## Tl2PuO2F4 in C2/m
r²SCAN results
first-neighbor distance r(Pu–O): 1.77 Å
first-neighbor distance r(Pu–F): 2.21 Å
first-neighbor distance r(Tl–F): 2.73 Å

## Na3NiCo3O8 in R-3m
r²SCAN+U results
first-neighbor distance r(Ni–O): 1.88 Å
first-neighbor distance r(Co–O): 1.92 Å
first-neighbor distance r(Na–O): 2.32 Å

## rock salt VC in Fm-3m
r²SCAN results
first-neighbor distance r(V–C): 2.07 Å

## CaLaY2In4 in R-3m
r²SCAN results
first-neighbor distance r(Y–In): 3.25 Å
first-neighbor distance r(Ca–In): 3.30 Å
first-neighbor distance r(La–In): 3.32 Å

## CsTlCuCl4 in P21/m
r²SCAN+U+rVV10 results
first-neighbor distance r(Cu–Cl): 2.22 Å
first-neighbor distance r(Tl–Cl): 3.08 Å
first-neighbor distance r(Cs–Cl): 3.43 Å

## C10H10N12NiO2 in P21/c
r²SCAN+rVV10 results
first-neighbor distance r(O–H): 0.98 Å
first-neighbor distance r(C–H): 1.08 Å
smallest nitrogen–nitrogen separation d_min: 1.31 Å
first-neighbor distance r(C–N): 1.33 Å
first-neighbor distance r(Ni–O): 2.06 Å

## GdIrIn in P-62m
r²SCAN results
first-neighbor distance r(Ir–In): 2.76 Å
first-neighbor distance r(Gd–Ir): 3.02 Å

## La2Co3Al9 in C2/c
r²SCAN results
first-neighbor distance r(Co–Al): 2.54 Å
first-neighbor distance r(La–Al): 3.01 Å

## Rb4InSbBr12 in P4/mmm
r²SCAN+rVV10 results
first-neighbor distance r(Sb–Br): 2.57 Å
first-neighbor distance r(In–Br): 2.67 Å
first-neighbor distance r(Rb–Br): 3.56 Å

## NiPd14Sb in Amm2
r²SCAN results
first-neighbor distance r(Ni–Pd): 2.65 Å
first-neighbor distance r(Pd–Sb): 2.69 Å
smallest palladium–palladium separation d_min: 2.73 Å

## CeZnIn in P63/mmc
r²SCAN results
first-neighbor distance r(Zn–In): 2.74 Å
first-neighbor distance r(Ce–In): 3.34 Å

## Zr2Co3Ru in P63/mmc
r²SCAN results
smallest cobalt–cobalt separation d_min: 2.37 Å
first-neighbor distance r(Co–Ru): 2.58 Å
first-neighbor distance r(Zr–Ru): 2.87 Å